Simulation summary

- Ge5Si3 in P3m1: DFT (PBEsol) computed largest energy gap near the Fermi level 0.268 eV, computed electronic gap between occupied and empty levels 0.268 eV
- HfTi3CN in Amm2, neutral Ti vacancy (next to 1 C and 2 N), 24-atom cell, from the pure elements: PET-OMAD-S (machine-learned potential) E_form 3.89 eV